Task: estimate the PBE0-D3(BJ)//ωB97X-D3(BJ) result for the gas-phase dissociative ionization e⁻ + Te(NEt2)(OH) → Te(NEt2) + OH⁺ + 2 e⁻ (remark: not checked against measurements).
Answer: thermodynamic threshold (T = 0 K) 15.57 eV

Task: estimate the r2SCAN+rVV10 result for the band of the N-C stretch of CH3 bonded to N (mixed with the N-C stretch of CH2 bonded to C and N; the highest in wavenumber of 3 such; one mode per cell) at the reacting site after the step O-H* + Hf(NEtMe)4 → O-Hf(NEtMe)3* + HNEtMe on OH-terminated amorphous SiO<sub>2</sub> (4.1 OH nm⁻²) (1.5 nm² cell) (remark: one small patch, and a learned potential made the glass; the product may have lower forms).
Answer: mean length of the bonds involved in the stretch 1.446 Å, Cartesian harmonic force constant k coupling the two atoms along their bond 21.0 eV/Å² and portion of the band attributable to the stated motion 41 %

Task: estimate the HSE06 on r2SCAN geometries result for a Zn atom (bonded to 4 O; 3.66 Å from the defect) at an O vacancy holding one H (charge -1; as H on metal; the missing O was bonded to 3 Ga and 1 Zn; nearest metals Ga at 1.6 Å, Ga at 1.7 Å, Ga at 2.3 Å, Zn at 2.6 Å and Ga at 3.4 Å) in amorphous Ga-Zn oxide (Ga:Zn = 5:1) (remark: such values missed their lab check; a learned potential made the glass; metals trap two of the electrons).
Answer: QCC C_Q for Zn-67 -17.7 MHz

Task: estimate the DFT-HSE06 result for In on the Bi site in BiSbTe<sub>3</sub> in P2/m (an ordered alloy) (remark: this charge state isn't settled).
Answer: nearest-neighbour distance d<sub>NN</sub> of In (neighbour: Te), charge -2 3.12 Å and indium displacement from the lattice site in the -2 charge state 0.04 Å